an isolated pair of neutral Fe and Cd atoms (lowest electronic state found, spin-unrestricted) was studied in scalar-relativistic LDA (remark: unlike r2SCAN's), where its net number of unpaired spins (0.3 Å apart) equals 2, its net number of unpaired spins (1 Å apart) equals 0.00, its net number of unpaired spins (1.2 Å apart) equals 2, its net number of unpaired spins (1.5 Å apart) equals 2 and its net number of unpaired spins (1.6 Å apart) equals 2.
Within scalar-relativistic r²SCAN, the isolated neutral Al–Nb diatomic system (lowest electronic state found, spin-unrestricted) is found to have a net number of unpaired spins (0.2 Å apart) of 0.00, a net number of unpaired spins (0.25 Å apart) of 0.00, a net number of unpaired spins (0.3 Å apart) of 0.00, a net number of unpaired spins (0.35 Å apart) of 0.00, a net number of unpaired spins (0.4 Å apart) of 0.00 and a net number of unpaired spins (0.45 Å apart) of 0.00.